Calculated properties

Compound & System & Functional & Remark & Mean bond length around O [angstrom] \\
\hline
Tb-doped, O-deficient tetragonal HfO$_2$ (P42/nmc) with Tb on 12.5% of cation sites and compensating vacancies on 3.12% of O sites & cell and ions relaxed to zero stress, single Hf$_{28}$Tb$_4$O$_{62}$ SQS cell & r2SCAN+rVV10 & the tetragonal cell is distorted, and is tetragonal only on average & 2.154 \\